Simulation summary

DFT (r2SCAN) run on BaPt₂Al₂ [#129] finished: atomic volume = 21.0 Å³ per atom
r²SCAN+rVV10 run on CsAgF₆ [#148] finished: atomic volume = 16.6 Å³ per atom
r²SCAN+rVV10 run on Mg₂Pt₃CuBi₃ [#156] finished: atomic volume = 21.6 Å³ per atom
r²SCAN+rVV10 run on ZrRe [#221] finished: atomic volume = 17.7 Å³ per atom